{"formula": "SrMgGe", "sg": "Pnma", "case": "(001) surface, 16.9 Å film", "xc": "r2SCAN+D3(BJ)", "surface energy σ [J/m²]": 0.92}